Relaxed structures from a DFT study of C on S's site in WS2 (P63/mmc)

They can include metastable forms and reference structures, such as a clean host or a free molecule. Learned potentials proposed many of the starting structures, and made any amorphous part.

The perfect supercell (80 S and 40 W atoms), relaxed in r2SCAN:
120
Lattice="6.306 -10.9223 0 3.153 0 12.323 -11.0355 -8.1917 0" pbc="T T T"
S -3.156 -18.204 1.517
S -4.732 -15.473 1.517
S -1.579 -15.473 1.517
S -6.309 -12.743 1.517
S -3.156 -12.743 1.517
S -0.003 -12.743 1.517
S 3.15 -12.743 1.517
S -7.885 -10.012 1.517
S -4.732 -10.012 1.517
S -1.579 -10.012 1.517
S 1.574 -10.012 1.517
S 4.727 -10.012 1.517
S -6.309 -7.282 1.517
S -3.156 -7.282 1.517
S -0.003 -7.282 1.517
S 3.15 -7.282 1.517
S -4.732 -4.551 1.517
S -1.579 -4.551 1.517
S 1.574 -4.551 1.517
S -0.003 -1.82 1.517
W -4.731 -17.293 3.081
W -1.578 -17.293 3.081
W -6.308 -14.563 3.081
W -3.155 -14.563 3.081
W -0.002 -14.563 3.081
W -7.884 -11.832 3.081
W -4.731 -11.832 3.081
W -1.578 -11.832 3.081
W 1.575 -11.832 3.081
W 4.728 -11.832 3.081
W -9.461 -9.102 3.081
W -6.308 -9.102 3.081
W -3.155 -9.102 3.081
W -0.002 -9.102 3.081
W 3.151 -9.102 3.081
W -4.731 -6.371 3.081
W -1.578 -6.371 3.081
W 1.575 -6.371 3.081
W -3.155 -3.64 3.081
W -0.002 -3.64 3.081
S -3.155 -18.204 4.645
S -4.731 -15.473 4.645
S -1.578 -15.473 4.645
S -6.308 -12.742 4.645
S -3.155 -12.742 4.645
S -0.002 -12.742 4.645
S 3.151 -12.742 4.645
S -7.884 -10.012 4.645
S -4.731 -10.012 4.645
S -1.578 -10.012 4.645
S 1.575 -10.012 4.645
S 4.728 -10.012 4.645
S -6.308 -7.281 4.645
S -3.155 -7.281 4.645
S -0.002 -7.281 4.645
S 3.151 -7.281 4.645
S -4.731 -4.551 4.645
S -1.578 -4.551 4.645
S 1.575 -4.551 4.645
S -0.002 -1.82 4.645
S -1.575 -17.294 7.678
S -3.151 -14.563 7.678
S 0.002 -14.563 7.678
S 3.155 -14.563 7.678
S -4.728 -11.833 7.678
S -1.575 -11.833 7.678
S 1.578 -11.833 7.678
S 4.731 -11.833 7.678
S -6.304 -9.102 7.678
S -3.151 -9.102 7.678
S 0.002 -9.102 7.678
S 3.155 -9.102 7.678
S 6.308 -9.102 7.678
S -4.728 -6.372 7.678
S -1.575 -6.372 7.678
S 1.578 -6.372 7.678
S 4.731 -6.372 7.678
S 0.002 -3.641 7.678
S 3.155 -3.641 7.678
S 1.578 -0.91 7.678
W -1.575 -15.474 9.242
W 1.578 -15.474 9.242
W -3.151 -12.743 9.242
W 0.002 -12.743 9.242
W 3.155 -12.743 9.242
W -4.728 -10.012 9.242
W -1.575 -10.012 9.242
W 1.578 -10.012 9.242
W 4.731 -10.012 9.242
W 7.884 -10.012 9.242
W -6.304 -7.282 9.242
W -3.151 -7.282 9.242
W 0.002 -7.282 9.242
W 3.155 -7.282 9.242
W 6.308 -7.282 9.242
W -1.575 -4.551 9.242
W 1.578 -4.551 9.242
W 4.731 -4.551 9.242
W 0.002 -1.821 9.242
W 3.155 -1.821 9.242
S -1.574 -17.294 10.806
S -3.15 -14.563 10.806
S 0.003 -14.563 10.806
S 3.156 -14.563 10.806
S -4.727 -11.832 10.806
S -1.574 -11.832 10.806
S 1.579 -11.832 10.806
S 4.732 -11.832 10.806
S -6.303 -9.102 10.806
S -3.15 -9.102 10.806
S 0.003 -9.102 10.806
S 3.156 -9.102 10.806
S 6.309 -9.102 10.806
S -4.727 -6.371 10.806
S -1.574 -6.371 10.806
S 1.579 -6.371 10.806
S 4.732 -6.371 10.806
S 0.003 -3.641 10.806
S 3.156 -3.641 10.806
S 1.579 -0.91 10.806

A periodic cell (1 C, 79 S and 40 W atoms, charge -2), relaxed in HSE06:
120
Lattice="6.306 -10.9223 0 3.153 0 12.323 -11.0355 -8.1917 0" pbc="T T T"
S 3.15 -12.743 1.368
S -3.15 -18.2 1.537
S -4.734 -15.475 1.536
S -1.573 -15.468 1.536
S -6.311 -12.745 1.54
S -3.154 -12.746 1.537
S 0.005 -12.736 1.535
S -7.889 -10.013 1.536
S -4.738 -10.015 1.54
S -1.583 -10.011 1.538
S 1.571 -10.02 1.535
S 4.728 -10.022 1.533
S -6.308 -7.279 1.536
S -3.155 -7.286 1.537
S 0 -7.28 1.531
S 3.148 -7.288 1.536
S -4.723 -4.547 1.534
S -1.588 -4.549 1.534
S 1.568 -4.55 1.537
S -0.011 -1.814 1.533
W -4.725 -17.295 3.087
W -1.575 -17.288 3.09
W -6.311 -14.568 3.091
W -3.155 -14.565 3.091
W 0.006 -14.558 3.085
W 1.666 -11.884 3.07
W 4.636 -11.884 3.068
W -7.89 -11.832 3.091
W -4.731 -11.837 3.092
W -1.582 -11.826 3.088
W -9.459 -9.094 3.087
W -6.315 -9.101 3.092
W -3.158 -9.104 3.09
W -0.011 -9.098 3.087
W 3.15 -9.11 3.085
W -4.726 -6.377 3.087
W -1.579 -6.38 3.087
W 1.573 -6.372 3.09
W -0.01 -3.637 3.084
W -3.155 -3.536 3.068
C 3.151 -12.742 4.144
S -3.155 -18.202 4.639
S -4.735 -15.481 4.645
S -1.567 -15.465 4.642
S -6.312 -12.746 4.643
S -3.149 -12.745 4.646
S 0.039 -12.73 4.632
S 1.582 -10.051 4.632
S 4.717 -10.054 4.631
S -7.894 -10.012 4.646
S -4.736 -10.014 4.644
S -1.577 -10.013 4.64
S -6.305 -7.274 4.645
S -3.154 -7.28 4.64
S -0.001 -7.281 4.649
S 3.148 -7.294 4.641
S -4.699 -4.521 4.632
S -1.609 -4.524 4.631
S 1.562 -4.547 4.641
S -0.044 -1.807 4.631
S -1.575 -17.292 7.681
S -3.153 -14.563 7.684
S 0.001 -14.562 7.679
S 3.152 -14.558 7.672
S -4.73 -11.832 7.685
S -1.577 -11.832 7.682
S 1.579 -11.834 7.674
S 4.725 -11.834 7.671
S -6.305 -9.101 7.683
S -3.154 -9.103 7.683
S -0.001 -9.103 7.68
S 3.152 -9.102 7.677
S 6.307 -9.101 7.679
S -4.729 -6.37 7.681
S -1.578 -6.372 7.679
S 1.576 -6.372 7.68
S 4.73 -6.371 7.683
S -0.001 -3.639 7.675
S 3.154 -3.641 7.682
S 1.576 -0.909 7.679
W -1.575 -15.473 9.236
W 1.579 -15.471 9.233
W -3.153 -12.743 9.238
W 0.002 -12.741 9.234
W 3.153 -12.742 9.232
W -4.73 -10.011 9.239
W -1.577 -10.012 9.237
W 1.577 -10.014 9.232
W 4.729 -10.014 9.23
W 7.882 -10.011 9.234
W -6.305 -7.28 9.237
W -3.153 -7.281 9.236
W -0.001 -7.281 9.234
W 3.152 -7.283 9.235
W 6.306 -7.282 9.237
W 1.575 -4.55 9.233
W 4.728 -4.551 9.239
W -1.578 -4.549 9.229
W -0.002 -1.819 9.231
W 3.152 -1.82 9.235
S -1.577 -17.293 10.791
S -3.152 -14.564 10.792
S 0.003 -14.562 10.789
S 3.156 -14.561 10.788
S -4.73 -11.832 10.793
S -1.574 -11.832 10.791
S 1.579 -11.832 10.788
S 4.729 -11.831 10.786
S -6.308 -9.101 10.792
S -3.152 -9.1 10.792
S 0.002 -9.102 10.789
S 3.154 -9.104 10.787
S 6.305 -9.105 10.79
S -4.728 -6.368 10.79
S -1.576 -6.367 10.788
S 1.576 -6.37 10.789
S 4.728 -6.373 10.792
S -0.002 -3.64 10.786
S 3.15 -3.64 10.791
S 1.575 -0.909 10.788
